Computed values

DFT (r2SCAN) gives a (001) slab of S-phase MgCuAl$_{2}$ (10.7 Å film) a density of states within about 0.2 eV of the Fermi level of 0.387 states/eV per atom.

Experimentally, WSi2 (hexagonal, P6222) has a band gap of 0.4 eV (film, thermal gap from intrinsic region above 800 K, metastable phase, sheet resistivity vs temperature). DFT-PBE predicts that the (001) surface of tetragonal WSi2 (I4/mmm) (7.9 Å film) has a calculated band gap of 0.00 eV.

PBE0@PBE gives the (010) surface of Al6AsP2Sb3 (Cm) (18.6 Å film) an ionization energy of 5.42 eV.

HSEsol gives Al$_{4}$GeO$_{8}$ (C2/m, No. 12) a calculated widest gap near the Fermi level of 5.765 eV and a calculated gap between filled and empty levels of 5.765 eV.

r²SCAN+D3(BJ) gives a sheet of Sb2SSeTe (R3m) (2 layers) (remark: doubtful) an ionization energy of 5.24 eV.

DFT (LDA) gives Ni$_{4}$SiGeO$_{8}$ (F$\bar{4}$3m, No. 216) (remark: doubtful) a net magnetic moment of 0.57 μB/atom.

MEAM (force field) predicts that the (001) surface of Pt2Mo-type VNi2 (Immm) (7.5 Å film) has a surface energy of 2.44 J/m2.

HSE06@PBE gives a (010) slab of GaAl$_{2}$P$_{3}$ (Cc, No. 9) (17.5 Å film) a calculated band gap of 1.85 eV.